compound  symmetry  case  functional  γ_surf [J m-2]
PtThO  P4/nmm  (001) surface  DFT (r2SCAN)  1.00
TiK3Te3  No. 64  (201)-oriented surface  r²SCAN+rVV10  0.29
BiCdLi  No. 62  (301)-oriented surface  r²SCAN+D4  0.38
Mn3CrTiZr  No. 186  (20-21)-oriented surface  DFT (r2SCAN)  1.95